| Compound | Space group | System | Theory | Remark | Ionization energy [eV] |
|---|---|---|---|---|---|
| As₃Ga₅PSb | R3m, rhombohedral | (112̄0)-oriented surface, 8.1 Å thick | HSE06 | - | 5.31 |
| BeCdSe2 | Pmc21 | (010) surface, 20.9 Å film | HSE12s | - | 5.97 |
| LiCl | F-43m | (110) surface, 15.4 Å film | GGA-PBEsol | - | 7.56 |
| Br₃ClPdTl₂ | Amm2, orthorhombic | (010)-oriented surface, 10.1 Å thick | mBEEF | - | 5.83 |
| Hf₂S₆Sn | - | 2D sheet | HSE06 | - | 7.31 |
| ordered GaTe₀.₅Se₀.₅ | C2/m, monoclinic | 2D sheet, 3-layer | r2SCAN+D3(BJ) | - | 5.21 |
| InAlS2 | C2 | (100) surface, 20.0 Å film | optB88-vdW | - | 4.74 |
| AgNO3 | P21212 | (001) surface, 10.2 Å film | HSE06 | - | 7.74 |
| STeW | R3m, rhombohedral | 2D sheet, 2-layer | HSE06+D3 | doubtful | 3.97 |
| La2WO6 | Pmn21 | (010) surface, 8.8 Å film | HISS+SOC | - | 7.97 |
| Mo₄S₅Se₂Te | - | 2D sheet | WC | doubtful | 5.39 |
| AgCl₃Co | - | neutral vacancy on the Cl sublattice (site 1 of 3) in a sheet, cell size N_atoms = 20 | HSE06 | not the ground state; doubtful: the run may have ended in a false, metastable or unconverged electronic or spin state | 6.82 |
| S₄Sb₆Te₅ | - | 2D sheet | MS0 | doubtful | 5.13 |
| K4HgP2 | R-3m | (11-20) surface, 8.4 Å film | r²SCAN | - | 2.80 |
| SnNb2O6 | C2/c | (001) surface, 11.1 Å film | GGA-PBEsol | - | 6.78 |
| ordered Hg₀.₇₅Zn₀.₂₅Se | I4̄2m, tetragonal | (100)-oriented surface, 15.0 Å thick | GAM | - | 5.80 |
| MgBi2O4 | C2/m | (010) surface, 6.7 Å film | PBEsol+D3(BJ) | - | 5.43 |
| BaSr3S4 | P4/mmm | (110) surface, 9.1 Å film | HSE06 | - | 4.93 |
| SrNiTeO6 | P312 | (11-20) surface, 5.0 Å film | LDA+U+SOC | - | 7.46 |
| SnSr₂ | Pnma, orthorhombic | (001)-oriented surface, 10.0 Å thick | HSEsol | - | 2.71 |
| ordered Ga₀.₆Al₀.₄As | I4̄m2, tetragonal | (100)-oriented surface, 6.0 Å thick | GGA-PBEsol | - | 5.14 |
| Al₂O₆SrTi | C2/c, monoclinic | (001)-oriented surface, 8.3 Å thick | TM | - | 5.89 |
| CsVO₃ (cesium metavanadate) | Pbcm, orthorhombic | (010)-oriented surface, 12.1 Å thick | LDA | - | 6.00 |
| I₆Rb₂Re | Fm3̄m, cubic | (111)-oriented surface, 19.4 Å thick | HSE12 | not the ground state | 6.30 |